rev-vdW-DF2 with spin-orbit coupling run on antiparallel MoS2/WS2 van der Waals bilayer with stacking sequence AbA/BaB (bottom layer first), sites lettered from the bottom, anions in capitals, strained to a common lattice, doped by two symmetric gates, carriers at 300 K, atoms held fixed (remark: not checked against measurements) finished: fraction of the added charge held by layer 1 from the bottom with the stack doped to 0.3×10¹³ electrons per cm² = 0.81, fraction of the added charge held by layer 2 from the bottom with the stack doped to 0.3×10¹³ electrons per cm² = 0.19, fraction of the added charge held by layer 1 from the bottom with the stack doped to 1×10¹³ electrons per cm² = 0.75, fraction of the added charge held by layer 2 from the bottom with the stack doped to 1×10¹³ electrons per cm² = 0.25, fraction of the added charge held by layer 1 from the bottom with the stack doped to 3×10¹³ electrons per cm² = 0.67, fraction of the added charge held by layer 2 from the bottom with the stack doped to 3×10¹³ electrons per cm² = 0.33
rev-vdW-DF2 with spin-orbit coupling run on a bilayer of α-In2Se3 (fourfold side up) on α-In2Se3 (fourfold side down) in AbBcA BaCcB stacking, sites lettered from the bottom, anions in capitals, doped by two symmetric gates, carriers at 300 K, atoms held fixed (remark: not checked against measurements) finished: fraction of the added charge held by layer 1 from the bottom with the stack doped to 0.3×10¹³ electrons per cm² = 0.48, fraction of the added charge held by layer 2 from the bottom with the stack doped to 0.3×10¹³ electrons per cm² = 0.52, fraction of the added charge held by layer 1 from the bottom with the stack doped to 1×10¹³ electrons per cm² = 0.48, fraction of the added charge held by layer 2 from the bottom with the stack doped to 1×10¹³ electrons per cm² = 0.52, fraction of the added charge held by layer 1 from the bottom with the stack doped to 3×10¹³ electrons per cm² = 0.49, fraction of the added charge held by layer 2 from the bottom with the stack doped to 3×10¹³ electrons per cm² = 0.51